Simulation summary

LaPt4CuGa2 [C2/m] ((001)-plane biaxial strain: +1.5%, cell clamped out of plane) was studied in DFT-r2SCAN, where its DOS near EF (about ±0.2 eV) equals 0.403 states/eV per atom, its energy difference ΔE with respect to the unstrained lattice equals 8.393 meV atom⁻¹ and its average in-plane stress (tensile positive) equals 5.089 GPa.
Mg3ZnSeS2Te [C2] was studied in PET-OMat-S (machine-learned potential), where its shear sound speed (polycrystalline) equals 2.369 km s⁻¹ and its Debye temperature from elastic constants equals 268.0 K.
Within DFT-PBEsol, MnB4 [Immm] (-1.2% biaxial strain in the (100) plane) is found to have a calculated Eg of 0.00 eV.
HgInTeI [P3m1] (biaxial ε∥ = +1.6%, (0001) plane) was studied in DFT (LDA), where its mean atomic volume equals 34.8 Å3/atom.
Co2SbO6 [P-31m] was studied in DFT-r2SCAN, where its mass per unit volume equals 6.575 g cm⁻³, its mean nearest-neighbor separation equals 1.880 angstrom, its lattice parameter a equals 4.775 angstrom, its c equals 4.293 angstrom and its average Sb-site bond length (6 nearest neighbors) equals 2.013 angstrom.
CoCu2Al4 [C2/m] was studied in DFT-r2SCAN, where its mean atomic volume equals 13.2 Å3/atom.
Rh6CuNiGa8 [I4/mmm] was studied in DFT-PBEsol, where its DOS near EF (about ±0.4 eV) equals 0.385 states/eV per atom.
ScCr2Ge2 [I4/mmm] was studied in SOGGA, where its magnetic moment per atom equals 0.00 μ_B/atom.
Within DFT-HSE06, Ag3Sn2Sb [P4/mmm] is found to have a DOS near EF (about ±0.2 eV) of 0.307 states/eV per atom.
CrPt4AuP [P4/mmm] (lattice fixed to that of CrPt4CoP) was studied in PET-OMat-S (machine-learned potential), where its isotropic shear modulus μ (Hill approximation) equals 80.26 GPa, its Young's modulus (Voigt–Reuss–Hill average) equals 222.6 GPa, its C11 equals 407.0 GPa, its C12 equals 317.5 GPa, its C13 equals 259.0 GPa and its C33 equals 456.2 GPa.
SrBi2Se6 [P-31m] was studied in DFT-PBEsol, where its calculated Eg equals 0.00 eV.
Pb4CdS2Se3 [R3m] (at 2 GPa) was studied in DFT-PBEsol (remark: doubtful: the gap is so narrow that the bands may be inverted), where its hole effective mass (harmonic mean over directions) equals 0.190 m_0.